First-principles data

organosilicate glass (SiCOH) with one methyl group to three Si (modelled as Si30C10O55H30), reaction Si-O + H2S → Si-SH + H-O of one molecule with one Si-O bond, at one 1.63 Å bond picked for a low transition state, with the attacked Si bonded to 4 O, and the leaving O to 2 Si at an angle of 126° to the bond
functional: r2SCAN on r2SCAN+rVV10 geometries
remark: not checked against measurements; the glass is a bond-switching model
energy of the unreacted molecule adjacent to the bond vs. the isolated molecule and guest-free glass: -0.21 eV

amorphous hydrogenated silicon with 10 at.% hydrogen content (simulated as H12Si108), reaction Si-H + CH3OH → Si-OCH3 + H2 of one molecule with one Si-H bond, at one 1.5 Å bond picked for a low transition state, with the attacked Si bonded to H at 1.50, Si at 2.35, Si at 2.45 and Si at 2.49 Å, and the leaving H to 1 Si
functional: r2SCAN on r2SCAN+rVV10 geometries
remark: not checked against measurements; a learned potential made the glass; some cells of the glass have a lower form; counted from a lower form of the glass
energy of the unreacted molecule adjacent to the bond vs. the isolated molecule and guest-free glass: -0.08 eV

amorphous Hf2Si2O5N2 network, reaction Si-N + HBr → Si-Br + H-N of one molecule with one Si-N bond, at one 1.78 Å bond picked for a low transition state, with the attacked Si bonded to 2 O and 2 N, and the leaving N to 1 Si and 3 Hf at angles of 98°, 112° and 136° to the bond
functional: r2SCAN on r2SCAN+rVV10 geometries
remark: not checked against measurements; a learned potential made the glass; other bonds change too; the search is unsure in glasses with a metal
energy of the unreacted molecule adjacent to the bond vs. the isolated molecule and guest-free glass: 0.86 eV

amorphous Si2N2O network, reaction Si-N + H2S → Si-SH + H-N of one molecule with one Si-N bond, at one 1.73 Å bond picked as typical, with the attacked Si bonded to 1 O and 3 N, and the leaving N to 3 Si at angles of 108° and 111° to the bond
functional: PBE0-D3(BJ) on r2SCAN+rVV10 geometries
remark: not checked against measurements; a learned potential made the glass
energy of the unreacted molecule adjacent to the bond vs. the isolated molecule and guest-free glass: -0.09 eV

amorphous HfAl2O5, reaction Al-O + H2 → Al-H + H-O of one molecule with one Al-O bond, at one 1.82 Å bond picked as typical, with the attacked Al bonded to 5 O, and the leaving O to 3 Al at angles of 98° and 132° to the bond
functional: PBE0-D3(BJ) on r2SCAN+rVV10 geometries
remark: not checked against measurements; a learned potential made the glass; other bonds change too; the search is unsure in glasses with a metal
energy of the unreacted molecule adjacent to the bond vs. the isolated molecule and guest-free glass: 1.00 eV

amorphous Zn2SiO4 network, reaction Si-O + NH3 → Si-NH2 + H-O of one molecule with one Si-O bond, at one 1.63 Å bond picked for a low transition state, with the attacked Si bonded to 4 O, and the leaving O to 1 Si and 2 Zn at angles of 112° and 141° to the bond
functional: PBE0-D3(BJ) on r2SCAN+rVV10 geometries
remark: not checked against measurements; a learned potential made the glass; other bonds change too; the search is unsure in glasses with a metal; includes a lasting rearrangement of the glass
energy of the unreacted molecule adjacent to the bond vs. the isolated molecule and guest-free glass: -1.00 eV

amorphous GeS2 network, reaction S-S + HBr → S-Br + H-S of one molecule with one S-S bond, at one 2.05 Å bond picked for a low transition state, with the attacked S bonded to 1 S and 1 Ge, and the leaving S to 1 S and 1 Ge at an angle of 101° to the bond
functional: rev-vdW-DF2 on r2SCAN+rVV10 geometries
remark: not checked against measurements; a learned potential made the glass
energy of the unreacted molecule adjacent to the bond vs. the isolated molecule and guest-free glass: -0.48 eV

amorphous Al2SiO5, reaction Al-O + HCl → Al-Cl + H-O of one molecule with one Al-O bond, at one 1.81 Å bond picked as typical, with the attacked Al bonded to 4 O, and the leaving O to 1 Si and 2 Al at angles of 112° and 122° to the bond
functional: PBE0-D3(BJ) on r2SCAN+rVV10 geometries
remark: not checked against measurements; a learned potential made the glass; other bonds change too; the search is unsure in glasses with a metal
energy of the unreacted molecule adjacent to the bond vs. the isolated molecule and guest-free glass: -0.15 eV

amorphous Ga2O3 network, reaction Ga-O + H2 → Ga-H + H-O of one molecule with one Ga-O bond, at one 1.79 Å bond picked for a low transition state, with the attacked Ga bonded to 4 O, and the leaving O to 2 Ga at an angle of 103° to the bond
functional: r2SCAN on r2SCAN+rVV10 geometries
remark: not checked against measurements; a learned potential made the glass; other bonds change too; the search is unsure in glasses with a metal; includes a lasting rearrangement of the glass
energy of the unreacted molecule adjacent to the bond vs. the isolated molecule and guest-free glass: 0.23 eV

hydrogenated amorphous SiCN with 21 atomic percent hydrogen (simulated as Si46N32C26H28), reaction Si-N + HCl → Si-Cl + H-N of one molecule with one Si-N bond, at one 1.73 Å bond picked as typical, with the attacked Si bonded to 2 N and 2 C, and the leaving N to 3 Si at angles of 121° and 122° to the bond
functional: rev-vdW-DF2 on r2SCAN+rVV10 geometries
remark: not checked against measurements; the glass is a bond-switching model; this glass's gap and easiest reactions may be those of defects
energy of the unreacted molecule adjacent to the bond vs. the isolated molecule and guest-free glass: 1.09 eV

Si32C16O48H32 model of organosilicate glass (SiCOH) in which one bridge in four is CH2, reaction Si-O + H2S → Si-SH + H-O of one molecule with one Si-O bond, at one 1.64 Å bond picked for a low transition state, with the attacked Si bonded to 3 O and 1 C, and the leaving O to 2 Si at an angle of 135° to the bond
functional: rev-vdW-DF2 on r2SCAN+rVV10 geometries
remark: not checked against measurements; the glass is a bond-switching model
energy of the unreacted molecule adjacent to the bond vs. the isolated molecule and guest-free glass: -0.09 eV

amorphous Si4O5N2 network, reaction Si-O + HBr → Si-Br + H-O of one molecule with one Si-O bond, at one 1.64 Å bond picked for a low transition state and for a low product, with the attacked Si bonded to 3 O and 1 N, and the leaving O to 2 Si at an angle of 94° to the bond
functional: PBE0-D3(BJ) on r2SCAN+rVV10 geometries
remark: not checked against measurements; a learned potential made the glass
energy of the unreacted molecule adjacent to the bond vs. the isolated molecule and guest-free glass: -0.46 eV

borosilicate glass with an atomic ratio B:Si = 4:15 (modeled as Si30B8O72), reaction Si-O + NH3 → Si-NH2 + H-O of one molecule with one Si-O bond, at one 1.61 Å bond picked as typical, with the attacked Si bonded to 4 O, and the leaving O to 2 Si at an angle of 153° to the bond
functional: r2SCAN on r2SCAN+rVV10 geometries
remark: not checked against measurements; the glass is a bond-switching model; other bonds change too
energy of the unreacted molecule adjacent to the bond vs. the isolated molecule and guest-free glass: -0.46 eV